Q: What does DFT-HSE06 give for the Ge–O complex (Ge<sub>Si</sub>–O<sub>i</sub>) in quartz (SiO<sub>2</sub>) [No. 154] (charge +1, spin 1/2, about C1 symmetry, nucleus: O with 2 Si at 1.59 to 1.63 Å, 3.17 Å from the atom with the most spin)?
A: The isotropic hyperfine parameter a for ¹⁷O is -6.83 MHz, the oxygen-17 anisotropic hyperfine constant b, defined by A∥ = a + 2b is -4.18 MHz, the ¹⁷O C<sub>Q</sub> is -4.94 MHz, the quadrupolar asymmetry parameter η<sub>Q</sub> is 0.25, the Voronoi atomic spin population ρ is 0.021 electrons and the s-projected spin magnetization within the atom's PAW sphere is 0.001 electrons.

Task: estimate the DD-PBE0 on HSE06 geometries result for a vacancy on the O sublattice in monoclinic HfO<sub>2</sub> [No. 14] (charge +1, spin 1/2, on the O site with 3 Hf at a mean 2.08 Å, about C1 symmetry, nucleus: O with 4 Hf at 2.11 to 2.29 Å, 6.03 Å from the atom with the most spin).
Answer: isotropic hyperfine parameter a for ¹⁷O -13.8 MHz, oxygen-17 anisotropic hyperfine constant b, defined by A∥ = a + 2b -1.51 MHz, ¹⁷O C<sub>Q</sub> -1.06 MHz and Voronoi atomic spin population ρ 0.011 electrons

Q: What does PBEsol on HSE06 geometries give for a vacancy on the O sublattice in sapphire (Al<sub>2</sub>O<sub>3</sub>) (charge +1, spin 1/2, about C2 symmetry, nucleus: O with 4 Al at 1.84 to 1.99 Å, 1.84 Å from the atom with the most spin, mean of 2 alike)?
A: The isotropic hyperfine parameter a for ¹⁷O is -9.30 MHz, the oxygen-17 anisotropic hyperfine constant b, defined by A∥ = a + 2b is -2.12 MHz, the ¹⁷O C<sub>Q</sub> is 2.38 MHz and the Voronoi atomic spin population ρ is 0.015 electrons.